compound  symmetry  case  method  average nearest-neighbor outward relaxation at the defect site [Å]  displacement d_max of the most displaced host atom [Å]
Bi2Sb2Se3Te3  Cm  neutral Sb vacancy (site 2 of 2), 30-atom simulation cell  PBE+D3(BJ)  -0.032  0.138